Calculated properties

compound	symmetry	theory	result
rock-salt yttrium arsenide	No. 225	PW91	D(E) averaged from about 0.2 eV below to about 0.2 eV above EF 0.109 states/eV per atom
InBP2	No. 115	PET-OMAD-S (machine-learned potential)	incompressibility 100 GPa